Ni₃TiO₅ (space group C2/m); r2SCAN+U; total magnetic moment per atom 0.0 Bohr magnetons per atom
PtAl₄Ge₅ (space group Cmcm), NSP calculation; r2SCAN; enthalpy of formation -0.2 eV/atom
Hf₂Mn₃Al (space group P6₃/mmc); r2SCAN (remark: the magnetic order is undecided); total magnetic moment per atom 0.0 Bohr magnetons per atom
BaBeSiO₄ (space group P6₃); HSE06; theoretical band-gap energy 6.5 eV
Ga₂TaTe₅ (space group P2₁/m); r2SCAN+rVV10; enthalpy of formation -0.3 eV/atom
δ-TiH₂ (space group Fm3̄m); r2SCAN; enthalpy of formation -0.5 eV/atom [expt.: formation enthalpy = -144 kJ/mol, or -0.497 eV/atom (cubic, 298 K)]
FeZrF₇ (space group Cmme); r2SCAN+U+rVV10; calculated density 4.26 g/cm^3; ΔE vs. competing phases 31 meV/atom
Al3SbO6 (space group P-31m); r2SCAN+rVV10; theoretical band-gap energy 2.8 eV
CNCl (space group Pmmn); r2SCAN; total magnetic moment per atom 0.0 Bohr magnetons per atom
LiAlV₂O₄ (space group P2/m); r2SCAN+U; maximum on-site magnetic moment 2.15 Bohr magnetons; magnetization 0.00 T; FM stabilisation energy against the most favourable competing order -372 meV per magnetic atom
La2CuTiO6 (space group Pca21); HSE06; maximum on-site magnetic moment 0.68 Bohr magnetons; magnetization 0.00 T; FM stabilisation energy against the most favourable competing order -164 meV per magnetic atom
NiAuB (space group Cmcm); r2SCAN; cell volume per atom 11 Å³ per atom
Zn₂Ga₂Se₅ (space group Pm), NSP calculation; r2SCAN+rVV10; theoretical minimum vertical gap between the valence and conduction bands 1.26 eV
Ru₃O₈ (space group Pmna); r2SCAN; cell volume per atom 11 Å³ per atom
ScTiSbO₆ (space group Pbcn); r2SCAN+rVV10; calculated density 5.16 g/cm^3; cohesion energy 6.07 eV/atom
NaCrTe₂ (space group P6₃mc), (101̄2) surface; r2SCAN (remark: may be polar); surface energy γ 0.5 J/m^2
MoTc₂B₂ (space group C2/m), (112) surface; PBEsol; surface energy γ 2.9 J/m^2
AlGeSe (space group P-3m1); r2SCAN+rVV10; bulk modulus K 38 GPa
KBaZnInO4 (space group I-4); r2SCANh; theoretical band-gap energy 3.1 eV
GeRu₂O₇ (space group P2₁/m); r2SCAN+rVV10; cell volume per atom 10 Å³ per atom
MgB2O4 (space group C2/c); r2SCAN; enthalpy of formation -2.6 eV/atom
MgAlH₅ (space group P2₁/c); HSE06; theoretical band-gap energy 3.7 eV
Fe₃Ni₈ (space group C2/m); r2SCAN; enthalpy of formation -0.1 eV/atom
Zr₂TiO₆ (space group C2/c); r2SCAN; cell volume per atom 13 Å³ per atom